{"compound": "InGaSeTe", "space_group": "Cm", "system": "+1.5% biaxial strain in the (100) plane", "method": "PBE+D3(BJ)", "first-shell Se bond distance (max.) [angstrom]": 2.668, "strain perpendicular to the (100) plane [%]": -1.196}
{"compound": "Ge1 N4 Si2", "space_group": "Cc", "method": "mBJ", "remark": "doubtful", "reciprocal of the direction-averaged inverse hole effective mass [mₑ]": 1.536}